DFT results

- K2AgIrCl6 (P-3m1), +1% uniaxial strain along [1-100], other dimensions held: HSE06 calculated energy band gap 3.48 eV
- ordered Sn$_{0.2}$Si$_{0.4}$Ge$_{0.4}$ (Cm), at 0.5 GPa: PET-OMAD-S (machine-learned potential) (remark: without LO-TO splitting) highest phonon wavenumber at q = 0 (without LO–TO splitting) 391 cm⁻¹